B2 NiAl in Pm-3m, Ti on Ni's site; DFT-PBEsol (remark: not checked against measurements); relaxation volume: 9.2 Å^3; solute local moment: 0.0 μ_B; defect-induced change in total magnetic moment: 0.0 μ_B; strain derivative of the formation energy under tensile biaxial strain in the (001) plane: -69 meV/%; ∂E_form/∂ε for [100] uniaxial loading with free lateral relaxation, tensile strain positive: -21 meV/%
TiSi2 in Fddd, O migration by the interstitial mechanism, at the highest saddle for diffusion in three dimensions, O next to 3 Si and 1 Ti; DFT-r2SCAN (remark: rough, from a coarse k-mesh); relaxation volume: 9.5 Å^3
m-hafnium(IV) oxide, Br replacing O (Br_O), charge-state-specific ground-state geometry; DFT-r2SCAN (remark: not checked against measurements); ΔV_rel (q = +1, EF = EV): 5.9 Å^3; relaxation volume for q = +1, EF at the CBM: 6.8 Å^3; strain derivative of the defect formation energy, dE_f/dε, for biaxial tension in the (001) plane, q = +1, EF at the VBM: -297 meV/%; strain derivative of the defect formation energy under uniaxial tension along [100], charge state +1, Fermi level at the VBM: 4 meV/%
NiSi (nickel monosilicide) in Pnma, Ru replacing Ni (Ru_Ni); DFT-r2SCAN; defect relaxation volume (192-site supercell): 4.7 Å^3; separation between the defect atom and its nearest Si neighbour: 2.31 Å; Bader net charge of the ruthenium atom forming the defect: -1.08 e
θ-CuAl2 in I4/mcm, Pt on Al's site; DFT-PBEsol (remark: not checked against measurements); relaxation volume: -3.4 Å^3; strain derivative of the formation energy under tensile biaxial strain in the (001) plane: -33 meV/%; ∂E_form/∂ε for [100] uniaxial loading with free lateral relaxation, tensile strain positive: -11 meV/%
wurtzite AlN in P63mc, Ge on Al's site next to a vacancy of N, in its lowest form at each charge; DD-r²SCAN (remark: not checked against measurements); ΔV_rel (q = +2, EF = EV): 1.9 Å^3; relaxation volume for q = +2, EF at the CBM: 15.9 Å^3; strain derivative of the defect formation energy, dE_f/dε, for biaxial tension in the (001) plane, q = +2, EF at the VBM: 175 meV/%; rate of change of the formation energy with uniaxial-stress tensile strain along [100], q = +2, Fermi energy at the valence band edge, lowest value over orientations: 47 meV/%; maximum strain derivative of the defect formation energy over orientations, uniaxial tension along [100], charge state +2, Fermi level at the VBM: 70 meV/%
diamond cubic elemental silicon in Fd3̄m, H interstitial (Hᵢ), most stable configuration on the diffusion path; DFT-PBEsol (remark: the same calculation in r2SCAN missed its lab check); ΔV_rel (q = +1, EF = EV): 9.5 Å^3; relaxation volume for q = +1, EF at the CBM: 6.5 Å^3
C-type scandium sesquioxide, vacant O site (Va_O), charge-state-specific ground-state geometry; DFT-r2SCAN (remark: not checked against measurements); ΔV_rel (q = +2, EF = EV): 3.2 Å^3; relaxation volume for q = +2, EF at the CBM: 5.8 Å^3; minimum dE_f/dε over defect orientations for biaxial tensile strain in the (001) plane, q = +2, EF at the VBM: -45 meV/%; largest (most positive) strain derivative of the formation energy among defect orientations, (001) biaxial tension, charge state +2, Fermi level at the valence band maximum: -35 meV/%; rate of change of the formation energy with uniaxial-stress tensile strain along [110], q = +2, Fermi energy at the valence band edge, lowest value over orientations: -47 meV/%; maximum strain derivative of the defect formation energy over orientations, uniaxial tension along [110], charge state +2, Fermi level at the VBM: 17 meV/%
InGaZnO₄ (indium gallium zinc oxide) in P2/m, Zn–Ga complex (Zn_Ga–Ga_Zn), ordered cation arrangement, most stable geometry at each charge q; DFT-HSE06 (remark: not checked against measurements); ΔV_rel (q = +1, EF = EV): 4.2 Å^3; relaxation volume for q = +1, EF at the CBM: 7.9 Å^3
Mo (molybdenum) in Im3̄m, interstitial N diffusion, at the top of the highest barrier on the 3D diffusion pathway, 4 Mo neighboring N; DFT-r2SCAN (remark: rough, from a coarse k-mesh); relaxation volume: 9.1 Å^3
bixbyite yttrium sesquioxide, vacancy–N complex (Va_Y–N_O), charge-state-specific ground-state geometry; DD-r²SCAN (remark: not checked against measurements); ΔV_rel (q = +2, EF = EV): 3.0 Å^3; relaxation volume for q = +2, EF at the CBM: 12.3 Å^3; minimum dE_f/dε over defect orientations for biaxial tensile strain in the (001) plane, q = +2, EF at the VBM: -41 meV/%; largest (most positive) strain derivative of the formation energy among defect orientations, (001) biaxial tension, charge state +2, Fermi level at the valence band maximum: -12 meV/%; rate of change of the formation energy with uniaxial-stress tensile strain along [110], q = +2, Fermi energy at the valence band edge, lowest value over orientations: -42 meV/%; maximum strain derivative of the defect formation energy over orientations, uniaxial tension along [110], charge state +2, Fermi level at the VBM: 33 meV/%
PtAl₂ (platinum dialuminide) in Fm3̄m, carbon trapped by the aluminum vacancy, C surrounded by 4 Al and 1 Pt, with matrix Pt pushed off the regular sites; DFT-r2SCAN (remark: rough, from a coarse k-mesh); relaxation volume: -10.4 Å^3
alpha-quartz silicon(IV) oxide, Fe replacing Si (Fe_Si), charge-state-specific ground-state geometry; HSEsol (remark: not checked against measurements); ΔV_rel (q = +1, EF = EV): -5.6 Å^3; relaxation volume for q = +1, EF at the CBM: 11.1 Å^3
sapphire (aluminum(III) oxide), Pd replacing Al (Pd_Al), charge-state-specific ground-state geometry; DD-r²SCAN (remark: not checked against measurements); ΔV_rel (q = +1, EF = EV): 5.0 Å^3; relaxation volume for q = +1, EF at the CBM: 13.0 Å^3; strain derivative of the defect formation energy, dE_f/dε, for biaxial tension in the (001) plane, q = +1, EF at the VBM: -54 meV/%; strain derivative of the defect formation energy under uniaxial tension along [100], charge state +1, Fermi level at the VBM: -19 meV/%
Al-Mo compound Al₅Mo in R3̄c, vacant Al site (Va_Al), special position of multiplicity 18 with point symmetry .2; DFT-r2SCAN; defect relaxation volume (192-site supercell): -4.2 Å^3
hexagonal lanthanum sesquioxide in P3̄m1, C replacing La (C_La), charge-state-specific ground-state geometry; DFT-r2SCAN (remark: the same atoms are lower as another defect; not checked against measurements); ΔV_rel (q = -3, EF = EV): 21.3 Å^3; relaxation volume for q = -3, EF at the CBM: 20.4 Å^3
beta-Ga2O3 in C2/m, N on O's site next to interstitial Li, in its lowest form at each charge; DD-r²SCAN (remark: not checked against measurements); relaxation volume in charge state 0: 8.9 Å^3; biaxial strain coefficient of the formation energy, (001) plane, tensile strain positive, charge state q = 0: -222 meV/%; strain coefficient of the formation energy for uniaxial stress along [100], tension positive, charge state q = 0: -131 meV/%
hexagonal gallium mononitride, vacancy–Sc complex (Va_Ga–Sc_Ga), most stable configuration on the diffusion path; DFT-HSE06 (remark: a rival form or path lies close; not checked against measurements); ΔV_rel (q = -3, EF = EV): 9.9 Å^3; relaxation volume for q = -3, EF at the CBM: -8.4 Å^3
HfSiO₄ (hafnium(IV) silicate) in I4₁/amd, Ti replacing Hf (Ti_Hf), charge-state-specific ground-state geometry; DD-r²SCAN (remark: not checked against measurements); ΔV_rel (q = -1, EF = EV): -0.7 Å^3; relaxation volume for q = -1, EF at the CBM: -4.6 Å^3
bixbyite In2O3 in Ia-3, Tc on In's site, in its lowest form at each charge; DD-r²SCAN (remark: not checked against measurements); ΔV_rel (q = +1, EF = EV): -4.6 Å^3; relaxation volume for q = +1, EF at the CBM: 1.1 Å^3
RhSi (rhodium monosilicide) in Pnma, Cu replacing Si (Cu_Si); DFT-r2SCAN; defect relaxation volume (192-site supercell): 0.2 Å^3; separation between the defect atom and its nearest Si neighbour: 2.50 Å; Cu defect-atom offset from the site center, Δr: 0.08 Å; Bader net charge of the copper atom forming the defect: 0.08 e
Cu-Al compound Cu₃Al in Pmmn, Al-on-Cu antisite (Al_Cu), site multiplicity 2, site symmetry mm2, a < b; DFT-r2SCAN; defect relaxation volume (128-site supercell): 3.9 Å^3
rhombohedral LaAlO3 in R-3c, vacancy of La, in its lowest form at each charge; DD-r²SCAN (remark: rough, as the host's stress is far from linear; not checked against measurements); ΔV_rel (q = -2, EF = EV): 0.2 Å^3; relaxation volume for q = -2, EF at the CBM: 2.9 Å^3
HfZrO₄ (hafnium zirconate) in Pc, C–Al complex (C_O–Al_Zr), chemically ordered alloy, most stable configuration at every charge state; DFT-r2SCAN (remark: the pair may not be bound; not checked against measurements); ΔV_rel (q = -3, EF = EV): 7.3 Å^3; relaxation volume for q = -3, EF at the CBM: 1.1 Å^3; strain derivative of the defect formation energy, dE_f/dε, for biaxial tension in the (001) plane, q = -3, EF at the VBM: -57 meV/%; strain derivative of the defect formation energy under uniaxial tension along [100], charge state -3, Fermi level at the VBM: 48 meV/%
Ag (metallic silver) in Fm3̄m, substitutional Ar (Ar_Ag); DFT-r2SCAN; defect relaxation volume (216-site supercell): 14.0 Å^3; separation between the defect atom and its nearest Ag neighbour: 3.01 Å; Bader net charge of the argon atom forming the defect: -0.09 e
Ni (nickel) in Fm3̄m, H interstitial (Hᵢ), most stable configuration on the diffusion path; RPBE (remark: this method missed its lab check); relaxation volume: 2.2 Å^3
hcp Ru in P63/mmc, Ge on Ru's site; RPBE (remark: the same calculation in PBEsol missed its lab check); relaxation volume: 1.1 Å^3; strain derivative of the formation energy under tensile biaxial strain in the (001) plane: -5 meV/%; ∂E_form/∂ε for [100] uniaxial loading with free lateral relaxation, tensile strain positive: -2 meV/%
TiN (titanium(III) nitride) in Fm3̄m, interstitial I diffusion, at rest I takes a site of N and pushes that atom out, at the highest saddle for diffusion in three dimensions, I next to 3 N and 3 Ti, host N/Ti displaced off the lattice sites; DFT-r2SCAN (remark: rough, from a coarse k-mesh); relaxation volume: 38.3 Å^3
fcc Ir in Fm-3m, Au on Ir's site next to a vacancy of Ir, in the lowest form on its migration path; DFT-r2SCAN (remark: the same calculation in PBEsol missed its lab check); relaxation volume: -2.4 Å^3
diamond-cubic germanium, Ru interstitial (Ruᵢ), most stable configuration on the diffusion path; DFT-PBEsol (remark: the same calculation in r2SCAN missed its lab check); relaxation volume in charge state 0: 6.3 Å^3
monoclinic ZrO2 in P21/c, Ti on Zr's site, in its lowest form at each charge; DD-r²SCAN (remark: not checked against measurements); relaxation volume in charge state 0: -5.4 Å^3; biaxial strain coefficient of the formation energy, (001) plane, tensile strain positive, charge state q = 0: 122 meV/%; strain coefficient of the formation energy for uniaxial stress along [100], tension positive, charge state q = 0: 31 meV/%
ZrB₂ (zirconium boride) in P6/mmm, Zr vacancy (Va_Zr) diffusion, self-diffusion; DFT-r2SCAN; relaxation volume Ω_rel of the lowest-energy state: -3.6 Å^3; transition-state relaxation volume: 2.3 Å^3